When substitutional Zr on the Al site neighboring an Al monovacancy in aluminum nitride (charge +1, spin 3/2, about Cs symmetry, nucleus: Al with 4 N at 1.85 to 1.89 Å, 3.83 Å from the atom with the most spin, mean of 2 alike) is calculated with PBEsol on HSE06 geometries (remark: the ground state is unsure; the isotropic part lacks core polarization), the isotropic ²⁷Al HFCC is -7.24 MHz and the ²⁷Al dipolar hyperfine coupling b (A<sub>∥</sub> = a<sub>iso</sub> + 2b) is 0.43 MHz.

We ran PBEsol on HSE06 geometries on substitutional Be on the Al site in alpha-alumina (R-3c, No. 167) (charge +1, spin 1, about C1 symmetry, nucleus: Al with 6 O at 1.84 to 2.02 Å, 1.98 Å from the atom with the most spin) (remark: the isotropic part lacks core polarization) and found that its isotropic ²⁷Al HFCC is -10.9 MHz and its ²⁷Al dipolar hyperfine coupling b (A<sub>∥</sub> = a<sub>iso</sub> + 2b) is -0.18 MHz.